With r2SCAN+rVV10, we obtain for LiBiO2 (Ibam) an electron effective mass of 0.33 m_e.